Formula, Space group, System, Method, Remark, Formation energy [eV/atom], lab value
Zr2CN, "C2/m, #12", -, r²SCAN+rVV10, doubtful: it includes the strain energy of another functional's geometry, -1.6, -
Zr2S2TeSe, "P3m1, #156", -, DFT-PBEsol, doubtful: it includes the strain energy of another functional's geometry, -1.4, -
La2PbSn5, "Pmmm, #47", -, DFT-PBEsol, -, -0.6, -
Sc2TaNbO8, "Cmmm, #65", 1/1 SL, DFT-r2SCAN, -, -3.4, -
TaNbC2, "Pmm2, #25", -, LAK, doubtful: it includes the strain energy of another functional's geometry, -0.2, -
RuRhCoNi, "Pm, #6", 1/1 SL, DFT-PBEsol, -, 0.1, -
YScAlInN4, "Pm, #6", 2/2 SL, DFT-r2SCAN, -, -1.3, -
Cs2AgBi, Cmcm, -, DFT-PBE, -, -0.3, -
MgCdCl4, C2/m, -, PBE+D3(BJ), -, -1.6, -
zirconium mononitride (ZrN), "P6_3/mmc, #194", -, DFT-PBE, -, -1.7, "ZrN (B1, Fm-3m): formation enthalpy -368.4 kJ/mol"
TiMo2RuC2, Imm2, -, DFT-r2SCAN, -, -0.2, -
SrCaH4, P4/nmm, 2 + 2 superlattice, DFT-PBEsol, -, -0.6, -
PdBrCl, Cc, 1 + 1 superlattice, rev-vdW-DF2, -, -0.5, -
Pt3Sn2TeS, R3m, -, MACE-MPA-0 (machine-learned potential), doubtful: it relaxed to a cell whose proportions differ from the given one's by over 8%, -0.3, -
Ni2GeSi, "Pmm2, #25", -, DFT-r2SCAN, doubtful: it includes the strain energy of another functional's geometry, -0.2, -
TaNbTiCN2, "P1, #1", 2/2 SL, DFT-PBEsol, -, -1.0, -